Calculated properties

hydroxylated α-cristobalite SiO2(101) (single silanols, 4.9 OH/nm²), reaction O-Ge(OEt)3* + Te(SiMe3)2 → O-Ge(OEt)2(Te(SiMe3))* + SiMe3(OEt) (ligand swap with a co-reactant; following O-H* + Ge(OEt)4 → O-Ge(OEt)3* + EtOH; the grafted Ge is bonded to one O of the surface), lateral cell size 1.63 nm² | r2SCAN+rVV10 (remark: so low a frequency is only rough) | lower bound on the transition state's imaginary frequency: 92 cm-1
hydrogen loss from adsorbed CH3CH(CH3)OH (CH3CH(CH3)OH* → CH3CH(CH2)OH* + H*) on the Ir(111) slab carrying 1.9 preadsorbed C5H4Me groups per nm², lateral cell area: 1.61 nm² | harmonic transition-state theory on rev-vdW-DF2 (remark: this method missed its lab check on clean surfaces' barriers; may be too fast, as any rise to the separated fragments isn't counted) | log10 of the forward rate constant in s⁻¹ (200 °C): 4.8 | log10 of the forward rate constant in s⁻¹ (300 °C): 6.0 | log10 of the forward rate constant in s⁻¹ (400 °C): 6.8
the reactant complex of the gas-phase ligand exchange PtH2(MeCp)(CH3) + BH3 → PtH3(MeCp) + BH2CH3, singlet | ωB97X-D3(BJ) | entropy at 298 K and 1 bar relative to the separated reactants: -143.0 J/(mol K) | Pt-B distance (additional bond between the two reactants): 2.57 Å | Pt-B Mayer bond order (additional bond between the two reactants): 0.24 | H-B distance (additional bond between the two reactants): 1.50 Å | H-B Mayer bond order (additional bond between the two reactants): 0.29 | total Hirshfeld charge on the first reactant's atoms: 0.35 e
bare a-HfO2, S atom (in C2H5S; bonded to C, and to Hf of the surface) of reacted EtSH (split into C2H5S (on Hf) and H (on O)), coverage 0.84 × 10¹⁴ cm⁻² | r2SCAN+rVV10 (remark: one small patch, and a learned potential made the glass; other products may be lower) | bond length S-C: 1.84 Å | bond length S-Hf (to the surface): 2.46 Å | height above the adsorbate-free surface's top heavy atom: 0.7 Å
single Co adatom on monolayer MoSe2 | transition-state theory on PBEsol with r2SCAN+rVV10's prefactor (remark: the same calculation in r2SCAN+rVV10 missed its lab check on barriers; assumes that the spin changes freely along the path) | rate per path of hopping in the easiest direction (25 °C): 3.4e-11 s⁻¹ | rate per path of hopping in the easiest direction (100 °C): 2.3e-06 s⁻¹ | rate per path of hopping in the easiest direction (250 °C): 0.73 s⁻¹ | rate per path of hopping in the easiest direction (400 °C): 820 s⁻¹
TiO2(101) (anatase, clean surface), ordered monolayer of the thiol C12H10S (R-SH → RS* + H*, R = biphenyl-4-yl, H* on a surface anion), coverage 5.17 molecules nm⁻², 2 per surface cell | optB88-vdW on rev-vdW-DF2 geometries (remark: this kind of calculation missed its lab check; such changes were mostly too negative; protons moved, so the layer isn't quite the equation's product) | change in work function on coating (the step in the vacuum level, with no band bending): -1.31 eV
thermal ALD of ScSi on Sc/Si-terminated ScSi(010) (axes c < a < b) from Sc(acac)3, then SiHCl3, then H2, doses: 10 Pa for 2 s then 100 Pa for 10 s then 100 Pa for 10 s, with 5 s purges, acac: acetylacetonate | a mean-field microkinetic model on r2SCAN+rVV10//rev-vdW-DF2 (worse than guessing on published processes) (remark: this model missed its lab check; the model has no silicide that is richer in Si; the precursor already loosens a ligand as it lands; the model has no sink for the precursor's carbon, so any that stays limits growth; some by-products' volatility is assumed; saturation is unsure, as dense layers rebuild the surface; no growth of ScSi, with solid SiC favoured; that may be false, as this functional puts deposition too far uphill) | net Sc growth per cycle (100 °C): 0.00 atoms/nm² | net Sc growth per cycle (400 °C): 0.00 atoms/nm²
wurtzite-phase Al0.67Sc0.33N (0001) layer between two grounded Ti-terminated TiN (111) contacts, 8 cation planes thick, ordered alloy with zigzag chains of the rarer cation, rock-salt TiN strained to fit the film, abrupt single-domain model, with Al in place of all the outermost cations at its top interface, polarized toward the top interface | PBEsol on r2SCAN+rVV10 geometries (remark: not checked against measurements; the electrode is strained by up to 5.6%) | out-of-plane electric field in the film (negative if it opposes the polarization): 5.5 MV/cm
reaction H2* → 2 H* on Ni-terminated δ-Ni2Si(100) (axes b < a < c) precovered with 2.9 PF3 per nm², lateral cell area: 1.05 nm² | harmonic transition-state theory on optB88-vdW//rev-vdW-DF2 (remark: the same calculation in rev-vdW-DF2 missed its lab check on clean surfaces' barriers) | log10 of the forward rate constant in s⁻¹ (200 °C): 9.3 | log10 of the forward rate constant in s⁻¹ (300 °C): 10.0 | log10 of the forward rate constant in s⁻¹ (400 °C): 10.5 | log10 of the backward rate constant in s⁻¹ (300 °C, per site at unit coverages): 9.5 | log10 of the reaction probability per collision from the gas (300 °C, if the layer doesn't block it): -0.7
bare (10-10) face of beta-Si3N4, C atom (in C2H3O2; bonded to 2 O and C) of reacted acetic acid (split into C2H3O2 (on Si) and H (on N)), coverage 0.76 × 10¹⁴ cm⁻² | HSE06 ΔSCF on r2SCAN+rVV10 geometries (remark: not checked against measurements; other products may be lower; less sure, as electrons probably drifted into a level that the hole pulls down) | core-level C 1s binding-energy shift (relative to C bonded to 2 O and C in gaseous AcOH): -0.07 eV
SiO2 on strain-relaxed Si0.25Ge0.75(001), Ge dangling bond (backed by two Ge and one Si) with added F (charge 0; 0.2 Å into the amorphous SiO2 from the interface; nearest its centre are F at 0.9 Å, Ge at 0.9 Å and Si at 2.8 Å) in a stack | PBEsol on HSE06 geometries (remark: atoms' shifts narrowly missed their lab check; one small model of the interface; the alloy is an ordered stand-in) | initial-state Ge 2p binding-energy shift caused by the defect (one atom 0.9 Å from the defect's centre): 0.38 eV | initial-state Si 2p binding-energy shift caused by the defect (one atom 2.8 Å from the defect's centre): 0.03 eV | initial-state Ge 2p binding-energy shift caused by the defect (one atom 2.9 Å from the defect's centre): 0.01 eV | initial-state O 1s binding-energy shift caused by the defect (one atom 3.0 Å from the defect's centre): -0.10 eV | initial-state Ge 2p binding-energy shift caused by the defect (one atom 3.0 Å from the defect's centre): 0.02 eV | initial-state O 1s binding-energy shift caused by the defect (one atom 3.3 Å from the defect's centre): 0.02 eV
180° domain wall on the (010) plane of Pca2_1 Zr0.875Ce0.125O2, tetragonal order parameter not reversed, polar layers in phase, one randomly generated arrangement with 216 sites | r2SCAN+rVV10 | mean bond length of Zr (inside a domain): 2.166 Å | mean bond length of Ce (inside a domain): 2.287 Å | mean bond length of Zr (at the wall): 2.216 Å | mean bond length of Ce (at the wall): 2.343 Å
RhAl (Pm-3m), Y substituting for Al (Y_{Al}) | RPBE on r2SCAN geometries (remark: not checked against measurements) | solution energy (against bulk Y and bulk Al): 1.47 eV
H/Ge(001)-(2×1), H-covered everywhere but the reaction site, reaction SiH2Cl2(g) → SiH2Cl* + Cl* (dissociative adsorption; SiH2Cl goes to the Ge atom and Cl to the Sn atom) at neighbouring atoms of two dimers in one row (bare Ge and bare Sn), lateral cell area of 2.56 nm² | r2SCAN+rVV10 | zero-point correction to the activation barrier (from the adsorbed state): -0.02 eV | zero-point correction to the transition-state energy (relative to the separated reactants): 0.00 eV | zero-point correction to the adsorption energy before reaction: 0.02 eV | zero-point correction to the reaction energy (from the separated reactants to the product): 0.01 eV
w-AlN, complex formed by B substituting for Al and Ca substituting for Al (B_{Al}–Ca_{Al}), charge +1, spin 1, about C1 symmetry, nucleus: Al with 4 N at 1.84 to 1.92 Å, 1.88 Å from the atom with the most spin | r2SCAN on HSE06 geometries | quadrupole coupling eQVzz/h of ²⁷Al: -8.05 MHz | net spin on the atom (in its Voronoi cell): -0.004 electrons
ZrSi2 (Cmcm), V_Si–C complex, energetically most favorable Si site, C adjacent to 2 Si | r2SCAN | vibrational energy ħω of C in the fixed host (lowest of three modes): 31 meV | vibrational energy ħω of C in the fixed host (middle of three modes): 42 meV | vibrational energy ħω of C in the fixed host (highest of three modes): 54 meV
In2O3 with an amorphous structure, O atom (bonded to 4 In; 3.12 Å from the defect) at interstitial H (charge -1; as a hydroxyl; nearest metals In at 2.5 Å, In at 2.7 Å, In at 2.8 Å, In at 2.9 Å and In at 2.9 Å) | r2SCAN (remark: not checked against measurements; a learned potential made the glass; it may ionize in a larger cell; metals trap two of the electrons, and in HSE06 such forms are almost never as stable as charge +1; includes a lasting rearrangement of the glass; without the cell's charged background, about 0.2 eV higher per unit of positive charge; with the core hole its sign may differ) | initial-state O 1s binding-energy shift (relative to its element's mean in the defect-free film): 0.04 eV | initial-state O 1s binding-energy shift (relative to the same atom without the defect): -0.24 eV
bilayer of H-WSeTe (Se-W-Te from the bottom) on H-WSeTe (Te-W-Se from the bottom) in AbA AcA stacking, sites labeled bottom to top, uppercase for anions and lowercase for cations | rev-vdW-DF2 (remark: not checked against measurements; sensitive to the choice of valence shells) | energy relative to AbA BaB stacking: 80.98 meV per unit cell | interlayer spacing between the facing atomic planes: 3.740 Å
low-k organosilicate glass (SiCOH) with a 1:1 CH3:Si ratio (Si22C22O33H66 supercell), reaction Si-CH3 + HBr → Si-Br + CH4 of one molecule with one Si-CH3 bond, at one typical 1.84 Å bond, attacked Si bonded to O at 1.62, 1.63, 1.63 Å and C at 1.84 Å, leaving C bonded to 3 H and 1 Si at 111°, 111° and 111° to the bond | transition-state theory on r2SCAN+rVV10 (remark: not checked against measurements; the glass is a bond-switching model; may be several orders of magnitude too high; no tunnelling or back reaction) | log10 of the rate constant in s⁻¹ (once the molecule is beside the bond, 25 °C): -15.5 | log10 of the rate per bond in s⁻¹ (in equilibrium with the gas at 1 bar, 25 °C): -21.4
O vacancy near the interface of orthorhombic Hf0.5Zr0.5O2(100) on amorphous Al2O3, 0.8 Å into the orthorhombic Hf0.5Zr0.5O2 from interface 1, total charge 0, reaction: the O vacancy + H2 → 2 H on its cations | RPBE (remark: one path at one site in one model; the bonds that change differ from those named; the start was held apart, and is no minimum; a carrier stays in the bands, so the reacting atoms have another charge; not checked against measurements) | forward barrier: 0.47 eV | reaction energy (final less initial state): -0.13 eV
m-ZrO2, complex formed by Hf substituting for Zr and N substituting for O (Hf_{Zr}–N_{O}), charge +2, spin 1/2, on the O site with 3 Zr at a mean 2.09 Å, about C1 symmetry, nucleus: Zr with 7 O at 2.07 to 2.31 Å, 3.15 Å from the atom with the most spin | r2SCAN on HSE06 geometries (remark: the isotropic part is numerically unsure by about 3 MHz; the isotropic part lacks core polarization; in a test radical the isotropic part was over 25% off the all-electron value) | isotropic ⁹¹Zr hyperfine coupling a: -12.4 MHz
single Zn adatom on the Rh(110) surface | r2SCAN+rVV10 (remark: this method missed its lab check on barriers; the slab's magnetism may be an artefact) | hopping diffusion barrier in the easiest direction: 0.317 eV | hopping diffusion barrier in the second easiest direction: 1.123 eV | barrier for exchange with a surface atom: 0.719 eV
a Ge dangling bond (backed by three O) near the interface of GeO2 on Ge(001), 3.7 Å into the amorphous GeO2 from interface 2, total charge 0, reaction: Ge• + H2O → Ge-OH + H | RPBE + transition-state theory with a kT/h prefactor (remark: one path at one site in one model; the released atom ends up bonded, not free; not checked against measurements) | log10 of the zero-point-corrected reverse rate per second (at 125 °C): -5.7 | log10 of the zero-point-corrected reverse rate per second (at 400 °C): 2.1
interstitial H in non-crystalline Ga-Zn oxide of metal ratio Ga:Zn = 1:2, S5 (156-atom structural model) | HSE06 (relaxed in HSE06) + transition-state theory with r2SCAN prefactors (remark: a learned potential made the glass; the activation energy is too high, to judge by measurements) | log10 of the defect's diffusivity in cm²/s (at 100 °C, Fermi level at the conduction band minimum, with trapping at charge -1): -19.7 | log10 of the defect's diffusivity in cm²/s (at 200 °C, Fermi level at the conduction band minimum, with trapping at charge -1): -15.9 | log10 of the defect's diffusivity in cm²/s (at 300 °C, Fermi level at the conduction band minimum, with trapping at charge -1): -13.5
amorphous phase of In-Ga-Zn-O with 3:2:1 cation stoichiometry, O atom (bonded to 3 Ga; 2.40 Å from the defect) at an O vacancy with one H 2.3 Å away (charge -1; as H on metal; the missing O was bonded to 2 In and 2 Ga; the metals nearest to the vacant site are In at 1.8 Å, Ga at 2.2 Å, In at 2.4 Å, Ga at 2.4 Å and In at 2.8 Å) | HSE06 on r2SCAN geometries (remark: such values missed their lab check; a learned potential made the glass; metals trap two of the electrons, and in HSE06 such forms are almost never as stable as charge +1) | quadrupole coupling C_Q of ¹⁷O: 5.64 MHz
M-phase (P21/c) Hf0.5Zr0.5O2 (110) film with 8 layers of metal ions and vacuum on both sides, interleaved Hf and Zr planes, top and bottom surfaces each with 3 NH3 adsorbed per 38 Å² cell | r2SCAN+rVV10 (remark: not checked against measurements; some molecules are loosely bound and turn easily; sensitive to the arrangement of H) | change from the bulk in the spacing between cation layers 1 and 2 (counted from the face with the higher vacuum level): -4.9 % | change from the bulk in the spacing between cation layers 2 and 3 (counted from the face with the higher vacuum level): 1.9 % | change from the bulk in the spacing between cation layers 3 and 4 (counted from the face with the higher vacuum level): -1.3 % | change from the bulk in the spacing between cation layers 4 and 5 (counted from the face with the higher vacuum level): 0.8 % | change from the bulk in the spacing between cation layers 5 and 6 (counted from the face with the higher vacuum level): -1.4 % | change from the bulk in the spacing between cation layers 6 and 7 (counted from the face with the higher vacuum level): 1.8 %
Co (P63/mmc), [0001] step on the (10-10) surface, (4-1-30) vicinal slab, no reconstruction, step height 1 layer, terrace width 8.6 Å, short first interlayer spacing on the terrace, second-lowest-energy step-edge termination (PBEsol), minimum coordination number 5 at Co | PBEsol (remark: such dipoles came out smaller than the few measured ones) | step dipole moment per period (positive if it lowers the work function): 0.340 D
Ta,N-codoped monoclinic ZrO2 (P21/c) with Ta on 6.25% of cation sites and N on 3.12% of anion sites, relaxed lattice parameters and positions (zero stress), one Zr30Ta2O62N2 SQS, no configurational averaging | HSE06 on r2SCAN+rVV10 geometries (remark: not checked against measurements) | highest filled level relative to the polar Pca21 phase's (aligned at the anions): -0.04 eV | lowest empty level relative to the polar Pca21 phase's (aligned at the anions): -0.18 eV
metal–ligand bond cleavage on Ru(10-15) (Ru(cyclo[CCHCHCHCHCH])(chd)* → Ru(chd)* + cyclo[CCHCHCHCHCH]*), chd: 1,3-cyclohexadiene | harmonic transition-state theory on r2SCAN+rVV10//rev-vdW-DF2 (remark: the same calculation in rev-vdW-DF2 missed its lab check on barriers; an adsorbate's ring lies on the surface, and has nearly left its metal) | log10 of the forward rate constant in s⁻¹ (200 °C): -4.1 | log10 of the forward rate constant in s⁻¹ (300 °C): -1.2 | log10 of the forward rate constant in s⁻¹ (400 °C): 0.9
(10-10) facet of LaCl3, reaction La(OCH3)* + Cl* + CH3OH(g) → La(OCH3)2* + HCl(g) at a top La atom (originally bonded to 8 Cl), A = 1.96 nm² per surface cell | r2SCAN+rVV10 (remark: not checked against measurements) | reaction energy of the ligand's uptake: 0.46 eV
uncovered (110) surface of SnO2 with the rutile structure, ordered monolayer of the phosphonic acid C12H11O3P (R-PO(OH)2 → RPO3H* + H*, R = biphenyl-4-yl, H* on a surface anion) | optB88-vdW on rev-vdW-DF2 geometries (remark: this kind of calculation missed its lab check; sensitive to the slab's thickness; at one density or more, not every molecule is bonded to the surface; at one density or more, protons moved, so the layer isn't quite the equation's product; at one density or more, a proton has passed between the heads, so the equation gives their average form) | packing density with the lowest energy per molecule (out of 2.33, 3.11 and 4.66): 2.33 molecules/nm²
In-Ga-O in the amorphous phase (In:Ga at. ratio 1:5), Ga atom (with a share of the trapped electrons; neighbours O at 1.90, 1.96 and 1.96 Å; nearest metal Ga at 2.48 Å; 2.41 Å from the defect) at interstitial H (charge -1; as a hydroxyl; nearest metals Ga at 2.4 Å, Ga at 2.5 Å, In at 2.6 Å, Ga at 3.0 Å and Ga at 3.1 Å) | r2SCAN (remark: such values missed their lab check; a learned potential made the glass; metals trap two of the electrons, and in HSE06 such forms are almost never as stable as charge +1) | quadrupole coupling C_Q of ⁷¹Ga: -29.0 MHz | field-gradient asymmetry η: 0.45